Calculated properties

| Formula | Space group | Functional | Result |
|---|---|---|---|
| NiIrZnIn | F-43m | r2SCAN | Ni 3d orbital occupancy per atom 9.0; centroid of the occupied Ni 3d PDOS (EF = 0) -1.83 eV; Ir 5d orbital occupancy per atom 8.4; centroid of the occupied Ir 5d PDOS (EF = 0) -2.74 eV; Zn 3d orbital occupancy per atom 10; centroid of the occupied Zn 3d PDOS (EF = 0) -7.45 eV |
| Tc3Ru | P63/mmc | r2SCAN | shortest Tc–Tc bond length 2.67 Å; shortest Tc–Ru bond length 2.69 Å |
| Cu6Zn5In | Cmmm | r2SCAN | formation energy per atom -0.07 eV per atom |
| SrCu6As4 | I4/mmm | r2SCAN | shortest Cu–As bond length 2.45 Å; shortest Sr–As bond length 3.22 Å |
| Tl2MnBr3F | Immm | r2SCAN+U+rVV10 | Br 4p orbital occupancy per atom 5.4; centre of gravity of the occupied Br 4p states with respect to the top of the valence band -2.05 eV; F 2p orbital occupancy per atom 5.7; centre of gravity of the occupied F 2p states with respect to the top of the valence band -4.07 eV |
| Ba7SbS5 | Cmcm | r2SCAN+rVV10 | formation energy per atom -2.12 eV per atom |
| MgHf2Ag | P4mm | r2SCAN | ρλ figure of merit along the worst transport axis 22.4 ×10⁻¹⁶ Ω m² |
| MnGaGe | I4/mmm | r2SCAN | mean Bader charge on manganese atoms 0.41 e; mean Bader charge on gallium atoms 0.12 e; mean Bader charge on germanium atoms -0.53 e |
| Li2YbVF8 | I-4 | r2SCAN+U shifted to the HSE06 gap | direct optical absorption onset E_onset at 1 μm⁻¹ 4.21 eV; calculated optical absorption onset relative to Eg 0.02 eV; direct optical absorption onset E_onset at 10 μm⁻¹ 4.21 eV; 589 nm absorption coefficient due to k-conserving transitions 0.00 per μm; ideal solar cell efficiency for a 0.5 μm thick absorber with direct absorption only 0.0 % |
| MgMnPdAu | F-43m | r2SCAN | calculated band gap in the presence of spin-orbit coupling 0.00 eV |
| Rb2K6Au2O | P-31m | r2SCAN | volume per atom 46.7 A^3/atom |
| Ba2Au4In3Sb | P-4m2 | r2SCAN | interband ε2 at 3 eV 7.2; interband ε2 at 5 eV 5.9 |
| EuYbInS4 | Pnma | r2SCAN+rVV10 | total DOS at the Fermi energy calculated with SOC 1.24 per eV per atom |
| HfNbS4 | P2/m | r2SCAN+rVV10 | mean Bader charge on hafnium atoms 2.15 e; mean Bader charge on niobium atoms 1.91 e; mean Bader charge on sulfur atoms -1.02 e |
| Rb2CaPaTe4 | P2/m | r2SCAN+rVV10 | formation energy per atom -1.43 eV per atom |
| YScZn2 | P4/mmm | r2SCAN | elastic modulus c11 108 GPa; elastic modulus c12 58.8 GPa; elastic modulus c13 52.6 GPa; elastic modulus c33 121 GPa; elastic modulus c44 56.6 GPa; elastic modulus c66 63.5 GPa |
| Mn2Te3Se | Pm | r2SCAN+rVV10 | density of states at the Fermi level 0.41 per eV per atom |
| Na5CuO2(OH)2 | Pnma | r2SCAN | formation energy per atom -1.34 eV per atom |
| Hf2TiInC | P4/mmm | r2SCAN | volume-specific absorption cross-section σ_abs/V of a small sphere in H₂O (400–700 nm) 8.1 μm²/μm³; volume-specific absorption cross-section σ_abs/V of a small sphere in H₂O (700–1350 nm) 5.6 μm²/μm³ |
| gadolinium borate | C2/c | r2SCAN | VB1–VB2 splitting in the spin channel of the VBM 0.05 eV |
| C12H14O2S | P-1 | r2SCAN+rVV10 | elastic modulus c45 1.1 GPa; elastic modulus c46 0.7 GPa; elastic modulus c56 0.6 GPa |
| LaPt2Ge2 | P21/m | r2SCAN | volume per atom 19.5 A^3/atom |
| Ba2MgGa | R3m | r2SCAN+rVV10 | ρλ figure of merit along the worst transport axis 410 ×10⁻¹⁶ Ω m² |
| CaY3Pt2 | Pmc21 | r2SCAN | total DOS at the Fermi energy calculated with SOC 1.06 per eV per atom; SOC-corrected cohesive energy 5.04 eV per atom |